Simulation summary

Formula, Space group, Case, Method, Remark, Result, experimental value
YAsO2F2, P-4m2, -, optB88-vdW, -, calculated E_gap 0.53 eV, -
half-Heusler LiCdP, -, -, HSE06, -, calculated Eg^dir 1.432 eV, band gap 1.3 eV (half-Heusler)
LaLuCu2O2Se2, P4mm, -1% biaxial strain in the (100) plane, GGA-PBEsol, without LO-TO splitting, highest-frequency Γ mode without LO–TO splitting 496 cm^-1, -
Hf3Rh6ZnGa2, Immm, -, GGA-PBEsol, -, DOS near EF (about ±0.4 eV) 0.537 states/eV per atom; Γ-point frequency of the computational cell's topmost phonon branch 206.4 cm^-1, -
BaPdZn2Si, I4mm, +3% shear strain between [110] and [001], r2SCAN+D3(BJ)-ATM, -, DOS near EF (about ±0.2 eV) 0.428 states/eV per atom; ΔE vs. the undeformed cell 2.189 meV/atom; shearing stress 1.151 GPa, -
Sr2AlVO6, Fm-3m, -, SCAN0, -, calculated Eg^dir 3.769 eV, -
MnAgZnIn, P4mm, -1.5% uniaxial strain along [110], GGA-PBEsol, doubtful: it relaxed to a cell whose proportions differ from the given one's by over 8%, calculated E_gap 0.00 eV, -
wurtzite-stannite Cu2ZnSiS4, -, -, evGW0@r2SCAN, -, calculated Eg^dir 2.461 eV, "smallest direct gap 3.39 eV (wurtz-stannite, single crystal, E perpendicular to c, extrapolated to 0 K, piezoreflectance)"
InGa2Sb3, I-4m2, -, SG4, -, enthalpy of formation -0.04 eV per atom, -
SrBiAgSe3, Cmcm, -, GGA-PBEsol, -, lowest zone-center optical phonon frequency (negative if imaginary) 28.21 cm^-1, -
TaCo2B2, I4/mmm, -0.75% biaxial strain in the (110) plane, TASK, -, DOS near EF (about ±0.2 eV) 0.455 states/eV per atom, -
Cr6AlSi, P4/mmm, -, optB88-vdW, doubtful, DOS near EF (about ±0.2 eV) 0.652 states/eV per atom; spin polarization around the Fermi energy -37.51 %; largest single-site spin moment (m_max) 1.708 Bohr magnetons, -